DFT results

non-crystalline SiO₂ with 4.1 surface OH groups per square nanometer, reaction O-H* + WF6 → O-WF5* + HF at a full inhibitor layer of (dimethylamino)trimethylsilane (bound by SiMe3(NMe2) + H* → SiC3H9* + C2H7N; 2.8 per nm²), 1.45 nm² cell; r²SCAN+rVV10 (remark: one patch of a glass that a learned potential made; the slab has a lower form); partial charge of the reacting O atom at the transition state from Bader analysis: -1.39 e; partial charge of the reacting H atom at the transition state from Bader analysis: 0.70 e; partial charge of the reacting W atom at the transition state from Bader analysis: 3.44 e; partial charge of the reacting F atom at the transition state from Bader analysis: -0.71 e